Simulation summary

HSE06 gives an O vacancy with added N near the interface of amorphous Al2O3 on amorphous InGaZn4O7 (0.2 Å into the amorphous Al2O3 from interface 1) (remark: one site in one model; the defect moves or rebonds away from this site; this method missed its lab check) an isotropic N-14 hyperfine coupling constant of the atom with the largest spin density, charge state +4 of 51.4 MHz.
r2SCAN predicts that H at the coincidence boundary between Cu (111) and hexagonal wurtzite AlN (000-1) terminated by N (substituting on the most open Cu site, one solute atom per 0.72 nm², matched at 13:9 surface cells, rotated by 13.9°, AlN strained by -2.2% and -2.2%) (remark: not checked against measurements; an idealized interface, with no sites tried inside the AlN; the cell's two interfaces act on each other across the thin layer) has a solute binding energy relative to an interstitial site in bulk Cu, negative if bound of -1.05 eV.
PBEsol ΔSCF on r2SCAN+rVV10 geometries predicts that a surface Co atom (bonded to 9 Co, and to 2 C and Co of the adsorbate; 0.2 Å above the adsorbate-free surface's top heavy atom; one of 2 alike) beside intact adsorbed CoCp2 on clean Co(0001) surface (adsorbed at an areal density of 1.19/nm²) (remark: its lab check passed, but had no case like this; partly dissociated, with a bond stretched by over 18%; at best metastable, as a reacted form is lower; about the mean of a spin-split line) has a XPS chemical shift of Co 2p3/2 from the substrate component of -0.15 eV.
transition-state theory on RPBE with r2SCAN+rVV10's prefactor predicts that a single Zn atom adsorbed on Re(0001) (remark: the same calculation in r2SCAN+rVV10 missed its lab check on barriers; only a scale, as the barrier is under 3 kT) has a jump rate per path along the easiest diffusion direction at 250 °C of 1.9e+11 s⁻¹ and a jump rate per path along the easiest diffusion direction at 400 °C of 3.2e+11 s⁻¹.
rev-vdW-DF2 predicts that the sublimation In2(C4H7O3)2(Me)4(s) → In2(C4H7O3)2(Me)4(g) (C4H7O3 has SMILES COC(=O)C(C)[O-]) (molecular crystal, space group P1, 1 formula unit per primitive cell) (remark: this method missed its lab check on differences between like compounds; this functional's sublimation energies depend on the pseudopotentials) has an energy of sublimation in the static-lattice approximation of 121.9 kJ mol⁻¹, a molar enthalpy of sublimation at T = 298 K of 117.3 kJ mol⁻¹, an intermolecular cohesive energy (molecules fixed in their crystal conformation) of 128.9 kJ mol⁻¹ and a negative of the intramolecular strain energy in the crystal of -7.0 kJ mol⁻¹.
r2SCAN+rVV10 gives the band of the rock of CH3 bonded to Si (the higher in wavenumber of 2 such; 3 modes per cell) at the reacting site after the step O-H* + SiMe3(NMe2) → O-SiMe3* + HNMe2 on hydroxylated monoclinic HfO2(-111), with 2.3 terminal OH and 2.3 bridging OH per nm² (1.3 nm² cell) (remark: not checked against measurements; the product may have lower forms) an absolute IR intensity A per cell (E-field perpendicular to the surface) of 0.5 km/mol.
r2SCAN on HSE06 geometries gives a defect pair of Zr on the Al site and H in an interstitial position in wurtzite AlN (charge +1, spin 1/2, about Cs symmetry, nucleus: N with 3 Al at 1.90 to 1.92 Å and 1 Zr at 2.09 Å, 2.19 Å from the atom with the most spin) (remark: this charge is never the stable one) a quadrupolar coupling constant C_Q for nitrogen-14 of -0.76 MHz and a spin-up minus spin-down electron count in the atom's Voronoi cell of 0.050 electrons.
r2SCAN+rVV10 predicts that the reaction Si-O + HCl → Si-Cl + H-O of one molecule with one Si-O bond in amorphous SiOCN containing 11 atomic percent hydrogen (modeled as Si40O40N18C10H14) (at one typical 1.6 Å bond of the attacked SiO4 unit, leaving O shared by 2 Si with a bond angle of 142°, molecule adjacent prior to reaction) (remark: the glass is a bond-switching model) has a q_Bader(attacked Si) of 3.25 e, a net Bader charge on the departing O of -1.62 e, a Bader charge of the molecule-derived Cl of -0.39 e and a net Bader charge on the transferring H of 0.38 e.
r2SCAN gives orthorhombic MgZnO2 (Pmc2₁) doped with Ce at 3.12% of the Zn sites, i.e. 6.6×10²⁰ Ce per cm³ (ordered alloy supercell, periodic charge-neutral doping, pristine r2SCAN lattice constants, SOC not included) (remark: not checked against measurements; its carriers are neither clearly free nor bound) a Ce character of the CBM of 2.4 % and a CBM spin splitting (minority − majority) of 0.011 eV.
DD-RSH-CAM gives Mn on the Mg site in ordered Mg0.5Zn0.5O in Pmc21 (ordered phase of the alloy) a shortest Mn–O bond length, q = 0 of 2.04 Å and a Mn dopant offset from the lattice site at q = 0 of 0.00 Å.
LDA on PBEsol geometries gives randomly distributed substitutional Si on Zr sites in ZrN in Fm-3m (12% of Zr sites, equivalent to 5.8 per 100 total lattice sites) a density of states at the Fermi level of 0.32 states/(eV atom).
HSE06 gives interstitial O in amorphous InGaZnO4 (cooled at 3 K/ps) (mean over sites) (remark: a learned potential made the glass; not checked against measurements; it may sooner change its charge at most sites; a lower hop is often missed) a lowest single-hop barrier (charge 0, the O-O bond passes to another pair of O) of 1.33 eV.
LAK on r2SCAN geometries predicts that a Ga atom (neighbours O at 1.87, 1.89, 1.95 and 2.00 Å; nearest metal Ga at 2.68 Å; 3.56 Å from the defect) at an O vacancy holding one H (charge 0; as H on metal; the missing O was bonded to 1 Ga and 3 Zn; nearest metals Zn at 1.5 Å, Ga at 2.0 Å, Zn at 2.5 Å, Ga at 3.1 Å and Zn at 3.1 Å) in amorphous 1:3:6 indium-gallium-zinc oxide (remark: a learned potential made the glass; this form is never the stable one in HSE06) has a N_s↑ − N_s↓ in the atom's PAW sphere of 0.017 electrons, a p spin population ρ_p inside the atom's PAW sphere of 0.035 electrons and a local d spin magnetization in the PAW sphere of 0.017 electrons.
PBEsol ΔSCF on r2SCAN+rVV10 geometries gives a surface Ru atom (bonded to 9 Ru, and to 2 C of the adsorbate; 0.1 Å above the adsorbate-free surface's top heavy atom) beside intact adsorbed Pt(MeCp)Me3 on clean Ru(0001) surface (adsorbed at an areal density of 0.99/nm²) (remark: its lab check passed, but had no case like this; partly dissociated, with a bond stretched by over 18%; at best metastable, as a reacted form is lower) a binding energy of the Ru 3d5/2 photoemission line (zero at the Fermi level, calibrated using one measured line) of 279.78 eV and a XPS chemical shift of Ru 3d5/2 from the substrate component of -0.21 eV.
r2SCAN+rVV10 predicts that the band of the rock of CH2 bonded to C and Ru (mixed with the rock of CH3 bonded to C; C-C stretch of CH3 bonded to C; the higher in wavenumber of 2 such; one mode per cell) at the reacting site after the step Ru(dmbd)(CO)3 → Ru(dmbd)(CO)2* + CO* (dmbd = 2,3-dimethylbutadiene) on clean Al(111) surface (1.1 nm² per periodic cell) (remark: not checked against measurements; the product may have lower forms) has an absolute IR intensity A per cell (E-field perpendicular to the surface) of 0.6 km/mol.
HSE06 gives a defect pair of a substitutional Pt atom and Na in an interstitial position in diamond cubic Si (global-minimum configuration found for each charge state) (remark: the spin is unsure) an E_f(strained) − E_f(unstrained) for q = -1 at E_F = E_VBM, hydrostatic ΔV/V_0 = -1.5% of 112 meV, an E_f(strained) − E_f(unstrained) for q = -1 at E_F = E_VBM, hydrostatic ΔV/V_0 = +1.5% of -111 meV, a ΔE_f at -2% biaxial strain in the (001) plane, lowest-energy defect orientation, q = -1, E_F = E_VBM of -88 meV, a ΔE_f at +2% biaxial strain in the (001) plane, lowest-energy defect orientation, q = -1, E_F = E_VBM of -671 meV, a change in defect formation energy at -1% strain under uniaxial stress along [110] for charge state -1, most favorable orientation, Fermi level at the VBM of -83 meV and a change in defect formation energy at +1% strain under uniaxial stress along [110] for charge state -1, most favorable orientation, Fermi level at the VBM of -166 meV.
LDA predicts that monolayer HfOCl2 in the NbOI2 structure (optimized from a polar starting geometry) (remark: not checked against measurements; it has no polar well) has a valence band edge E_v relative to the vacuum above the top surface of -7.042 eV and an E_C − E_vac,top of -4.807 eV.
r2SCAN predicts that an O atom (bonded to 1 In and 2 Ga; 2.82 Å from the defect) at an O vacancy (charge 0; the missing O was bonded to 1 In and 2 Ga; nearest metals In at 1.4 Å, Ga at 1.5 Å, Ga at 2.5 Å, In at 3.4 Å and Ga at 3.6 Å) in amorphous ternary oxide containing indium and gallium in a mole ratio of 1 to 5 (remark: such values missed their lab check; a learned potential made the glass) has an electric quadrupole coupling constant C_Q of the O-17 nucleus of 4.88 MHz and a quadrupolar asymmetry parameter η_Q of 0.24.
r2SCAN+rVV10//rev-vdW-DF2 predicts that the reaction Hf(NH3)F3* → Hf(NH2)(HF)F2* on Hf/N-terminated HfN(100) (remark: this method puts whole depositions too far uphill) has a Δ_rE for separately adsorbed species of 1.57 eV.
r2SCAN+rVV10//rev-vdW-DF2 predicts that the reaction 3 MoO2Br2(g) + 7 SiCl4(g) + 11 H2(g) → Mo3Si(s) + 6 SiBrCl3(g) + 10 HCl(g) + 6 H2O(g) (remark: this method missed its lab check, putting depositions too far uphill) has a ZPE-uncorrected reaction energy (electronic energies only) of 3.50 eV, a ΔG_rxn (200 °C, each gas at 1 bar) of 3.02 eV, a ΔG_rxn (300 °C, each gas at 1 bar) of 2.68 eV and a ΔG_rxn (400 °C, each gas at 1 bar) of 2.36 eV.
HSE06 gives a Zr atom (bonded to 6 O at 1.97 to 2.48 Å; 2.2 Å from the defect's centre; 1.5 Å into the orthorhombic Hf0.5Zr0.5O2 from the interface) at an O vacancy with added 2 H (charge +4; 0.7 Å into the amorphous SiO2 from the interface) in a stack of o-Hf0.5Zr0.5O2(100) on a-SiO2 (remark: one small model of the interface; the alloy is an ordered stand-in; the passivant doesn't stay bonded at the defect) a net charge on Zr from ground-state IAO population analysis of 1.66 e.
rev-vdW-DF2 gives the band of the antisymmetric La-O stretch of OH bonded to three La (mixed with the bend of OH bonded to three La; one mode per cell) at the reacting site before the step O-H* + SiMe3(NMe2) → O-SiMe3* + HNMe2 on hydroxylated hexagonal La2O3(0001) with 10.0 × 10¹⁴ OH per cm² (1.2 nm² per periodic cell) (remark: not checked against measurements; one of several forms of this termination; less sure, as it couples to atoms that were held) an absolute IR intensity A per cell (E-field perpendicular to the surface) of 1.1 km/mol.
r2SCAN gives an In atom (bonded to 6 O; to 5 O without the defect; 2.86 Å from the defect) at interstitial H (charge -1; as a hydroxyl; nearest metals Ga at 2.4 Å, Ga at 2.8 Å, Zn at 2.8 Å, In at 2.9 Å and In at 3.1 Å) in amorphous 2:3:1 indium-gallium-zinc oxide (remark: not checked against measurements; a learned potential made the glass; it may ionize in a larger cell; metals trap two of the electrons, and in HSE06 such forms are almost never as stable as charge +1; includes a lasting rearrangement of the glass; without the cell's charged background, about 0.2 eV higher per unit of positive charge; with the core hole its sign may differ) an In 1s BE shift (initial state only) vs. mean In BE of the defect-free film of 0.01 eV and a change in the atom's initial-state In 1s binding energy on introducing the defect of -0.16 eV.
HSE06 predicts that Co on the Hf site in hafnon (HfSiO4) (charge -2, spin 3/2, about Cs symmetry, nucleus: O with 1 Si at 1.61 Å, 1 Hf at 2.16 Å and 1 Co at 2.19 Å, 2.19 Å from the atom with the most spin) has a principal component of A(¹⁷O) with the smallest absolute value of -9.59 MHz, a ¹⁷O HFC principal value A_ii (second largest in magnitude) of -9.76 MHz, a ¹⁷O HFC principal value A_ii (greatest in magnitude) of -14.7 MHz and a core spin-polarisation contribution to A_iso(¹⁷O) of 0.59 MHz.
binary-encounter-Bethe (BEB) theory on G0W0 levels//ωB97X-D3(BJ) gives gaseous SnBr4 (name: tin tetrabromide) (remark: not checked against measurements) a Maxwellian EII rate coefficient at kT_e = 2 eV of 5.4e-16 m³/s, a Maxwellian EII rate coefficient at kT_e = 3 eV of 4.9e-15 m³/s, a Maxwellian EII rate coefficient at kT_e = 5 eV of 3.3e-14 m³/s and a Maxwellian EII rate coefficient at kT_e = 10 eV of 1.6e-13 m³/s.
HSE06 gives C on the S site in 2H-WS2 in P63/mmc (overall spin moment 0 μB when the defect charge is 0, 1 μB when it is -1) (remark: such energies were too low in their lab check) a vertical emission energy for recombination of a conduction band electron with the defect in charge state 0 of 0.90 eV, a vertical optical ionization energy, electron to the conduction band, initial charge state -1 of 1.10 eV, a vertical PL energy, valence band hole captured by the defect at q = -1 of 0.42 eV and a vertical optical transition energy for hole ionization at q = 0 of 0.61 eV.
PBEsol predicts that the band of the Hf-O stretch of OH bonded to Hf (the 3rd highest in wavenumber of 3 such; 2 modes per cell) at the reacting site after the step O-HfCl(OH)2* + H2O → O-Hf(OH)3* + HCl (earlier: HfCl4 binds at O-H and loses Cl as HCl, then H2O replaces the grafted group's Cl with OH, releasing HCl (twice)) on SiO2(101) (α-cristobalite, 4.9 single silanols/nm²) (1.6 nm² per periodic cell) (remark: not checked against measurements; the product may have lower forms; less sure, as it couples to atoms that were held) has an absolute IR intensity A per cell (E-field perpendicular to the surface) of 14 km/mol.
LAK on r2SCAN geometries predicts that an O atom (bonded to 1 Ga and 2 Zn at 1.85 to 1.95 Å) in amorphous ternary oxide containing gallium and zinc in a mole ratio of 2 to 1 (melt-quench model no. 7, without defects) (remark: such values missed their lab check; a learned potential made the glass; the sign means little, as η is near 1) has an electric quadrupole coupling constant C_Q of the O-17 nucleus of -4.86 MHz.
B3LYP-D4/C-PCM gives TS1 for Zr-O cleavage of Zr(OH)3-OZr(OH)3 (ZrO2 cluster model) by aqueous F⁻ (1 further explicit water, etchant at 1 mol/L, a path on which the metal first binds the new group; at this point: Zr-F forms) a Zr–O distance to the leaving group of 1.963 Å, a magnitude of the imaginary vibrational frequency of 97 1/cm, a Zr-F distance (forming bond) of 3.094 Å and an angle of the bond being formed to the leaving-group bond of 80 degrees.
PBEsol on rescaled r2SCAN geometries predicts that a self-supporting film (orientation (101), thickness 1.22 nm) of ZrAl3 in I4/mmm (D0₂₃, 25 atomic layers, symmetric Al termination, cleaved 0.49 Å above the next Al plane, 300 K, transport along [010]) (remark: not checked against measurements) has a Sharvin conductance per width G_Sh/W at a Fermi-level offset of -0.2 eV of 6.91 G₀/nm, a Sharvin conductance per width G_Sh/W at a Fermi-level offset of -0.1 eV of 6.91 G₀/nm, a Sharvin conductance per width G_Sh/W at a Fermi-level offset of +0.1 eV of 5.26 G₀/nm and a Sharvin conductance per width G_Sh/W at a Fermi-level offset of +0.2 eV of 5.05 G₀/nm.
r2SCAN+rVV10//rev-vdW-DF2 predicts that the reaction Ir(C2H4)2(Cp)* → Ir(cyclo[CCHCHCHCH])(C2H4)2* + H* on Ir(211) (remark: this method puts whole depositions too far uphill; an adsorbate's ring lies on the surface, and has nearly left its metal) has a Δ_rE for separately adsorbed species of -0.85 eV.
r2SCAN gives the recoil ejection of MoCl from the surface of (100) surface of molybdenum, initially bare, with 5.1 chlorine atoms added per square nanometer (kick along the outward normal to the group MoCl as a whole with ligands that it shared with its neighbours, which has 9 Mo-Mo and 1 Cl-Mo bonds to the surface and whose Mo lies 2.12 Å below the highest atom, 0.79 nm² cell at 0 K) an average Mo–Mo bond distance to the substrate before the kick of 2.96 Å, a Cl–Mo bond length to the surface before the recoil of 2.49 Å, a Mo-Cl bond length within the group before the kick of 2.49 Å, a total QTAIM charge of the group prior to recoil of -0.35 e, a Bader effective charge of the struck molybdenum atom before momentum transfer of 0.24 e and an average Bader charge on the bonded Mo neighbours prior to recoil of 0.12 e.